[DFT-r2SCAN] amorphous Si65Mg35 oxide (remark: a learned potential made the glass): static relative permittivity εr = 5.98
[r2SCAN+rVV10] Y–Zr–Mg–O glass (32.5 at.% Y, 4.4 at.% Zr, 2.8 at.% Mg and 60.3 at.% O) (remark: a learned potential made the glass): density (d) = 5.026 g/cm^3, E = 105 GPa, average cation coordination = 6.08, mean bond length ⟨d⟩ = 2.254 Å, ΔE_form = -3.73 eV atom⁻¹
[r2SCAN+rVV10] GeSbSe glass (atomic ratio Ge:Sb:Se = 13:39:48) (remark: a learned potential made the glass): density (d) = 5.221 g/cm^3, E = 23.1 GPa, average coordination number Z = 2.79, mean bond length ⟨d⟩ = 2.635 Å, ΔE_form = -0.114 eV atom⁻¹
[r2SCAN+rVV10] GeSbSe glass (atomic ratio Ge:Sb:Se = 18:18:64) (remark: a learned potential made the glass): density (d) = 4.578 g/cm^3, E = 17.1 GPa, average coordination number Z = 2.56, mean bond length ⟨d⟩ = 2.488 Å, ΔE_form = -0.201 eV atom⁻¹
[r2SCAN with HSE06's shift] SiCN:H glass (21 at.% Si, 35 at.% C, 14 at.% N and 30 at.% H, 2.013 g/cc) (remark: a learned potential made the glass; this method failed a lab check: refractive index): optical constant n at 633 nm = 2.276
[DFT-r2SCAN] amorphous Hf69Ta31 oxide (remark: a learned potential made the glass): static relative permittivity εr = 19.5
[r2SCAN+rVV10] Hf–Si–Zr–O–N glass (27.7 at.% Hf, 7.3 at.% Si, 3.5 at.% Zr, 30.8 at.% O and 30.8 at.% N) (remark: a learned potential made the glass): density (d) = 8.502 g/cm^3, E = 166 GPa, average cation coordination = 5.64, mean bond length ⟨d⟩ = 2.087 Å, ΔE_form = -2.56 eV atom⁻¹
[DFT-r2SCAN] In–Ga–Zn–O glass (15 at.% In, 14.1 at.% Ga, 13.7 at.% Zn and 57.3 at.% O) (remark: a learned potential made the glass): static relative permittivity εr = 13.9